1. trigonal Pt₅Se₆Te₄ in #156, +1.5% axial strain in the [112̄0] direction: vdW-DF3-opt2 DOS near E_F (about ±0.4 eV) 0.345 states/eV per atom
2. orthorhombic ScCoFeGe₂ in #22: PBEsol+SOC DOS near E_F (about ±0.4 eV) 0.768 states/eV per atom
3. tetragonal Zr₃TiCo₄Si₄ in #107: PBEsol DOS near E_F (about ±0.4 eV) 0.740 states/eV per atom, Hill-averaged shear modulus G_H 100.6 GPa, aggregate Young's modulus Y (VRH) 253.3 GPa, Γ-point frequency of the computational cell's topmost phonon branch 420.5 cm^-1, energy of mixing ΔE_mix (reference states: ZrCoSi and TiCoSi, both in space group P4/nmm) 15.45 meV atom⁻¹, Poisson's ratio (Voigt–Reuss–Hill average) 0.260
4. RhCd2Zn3 in P4/mmm: rev-vdW-DF2 DOS near E_F (about ±0.4 eV) 0.338 states/eV per atom